First-principles data

ZrP in #160 by r²SCAN => density of states within about 0.4 eV of the Fermi level 0.264 states/eV per atom
IrRu in #141, point defect Au_Ir, on 1 of 16 sublattice sites by LAK => density of states within about 0.4 eV of the Fermi level 0.949 states/eV per atom
NiAl8 in I4/mmm by vdW-DF-cx => density of states within about 0.4 eV of the Fermi level 0.425 states/eV per atom
Zr₈CO₃ in #12 by r²SCAN => density of states within about 0.4 eV of the Fermi level 0.599 states/eV per atom